Calculated properties

| crystal | symmetry | system | functional | remark | result |
|---|---|---|---|---|---|
| niobium disilicide | P6222 | vacancy-assisted tantalum migration, Nb-site substitutional–vacancy pair, vacancy also on the Nb site | r²SCAN | - | Bader charge of Ta (in the lowest state) 0.94 e; magnetic moment of Ta (in the lowest state) 0 μB; relaxation volume (in the lowest state) -5.0 Å³; shortest Ta-Si distance (in the lowest state) 2.61 Å; shortest Ta-Nb distance (in the lowest state) 3.23 Å |
| clean Ta(110) surface | - | surface Ta atom (bonded to 10 Ta, and to O of the adsorbate; level with the adsorbate-free surface's top heavy atom; one of 2 alike) beside intact adsorbed acetic acid, at a coverage of 0.81/nm² | r2SCAN on r2SCAN+rVV10 geometries | at best metastable, as a reacted form is lower | Bader charge of Ta (ground state) 0.24 e; Bader charge of Ta (with the core hole, counting its charge) -0.45 e |
| tantalum in place of an ruthenium atom in amorphous Ru70Ta30 | - | mean value over the sites sampled | r²SCAN | a learned potential made the glass | Bader charge of Ta 1.06 e; Bader volume of Ta 13.5 Å³; magnetic moment of Ta 0 μB; distance from Ta to its nearest atom 2.52 Å |
| titanium silicocarbide | P63/mmc | tantalum-for-titanium substitution, lowest-energy inequivalent site | r²SCAN | - | Bader charge of Ta 1.96 e; magnetic moment of Ta 0 μB; relaxation volume 1.7 Å³; shortest Ta-C distance 2.20 Å |
| Ru2Al3 | I4/mmm | vacancy-assisted tantalum migration, Ta substituting for Ru together with an Ru vacancy as the initial state, whose lowest-energy solute-vacancy complex places Ta on an Al site | r²SCAN | - | Bader charge of Ta (in the lowest state) 1.16 e; magnetic moment of Ta (in the lowest state) 0 μB; relaxation volume (in the lowest state) 7.3 Å³; shortest Ta-Ru distance (in the lowest state) 2.57 Å; shortest Ta-Al distance (in the lowest state) 2.78 Å |
| bare cubic TaN(100), distorted | - | surface Ta atom (bonded to 5 N, and to Cl of the adsorbate; 0.6 Å below the adsorbate-free surface's top heavy atom; one of 5 alike) beside intact adsorbed Si2Cl6, coverage 0.65 per nm² | r2SCAN on r2SCAN+rVV10 geometries | the thin slab distorts; the surface is metastable, as it has a lower form; partly dissociated, with a bond stretched by over 18% | Bader charge of Ta (ground state) 1.91 e; Bader charge of Ta (with the core hole, counting its charge) 1.41 e; range of the initial-state Ta 4f7/2 shifts over the like atoms (highest less lowest) 0.08 eV |
| Ta atom inserted into amorphous Ru46W28N26 | - | relaxed from the largest voids, site-averaged | r²SCAN | a learned potential made the glass | Bader charge of Ta (at the easiest hop's saddle) 1.64 e; Bader volume of Ta (at the easiest hop's saddle) 13.0 Å³; magnetic moment of Ta (at the easiest hop's saddle) 0 μB; distance from Ta to its nearest atom (at the easiest hop's saddle) 2.06 Å |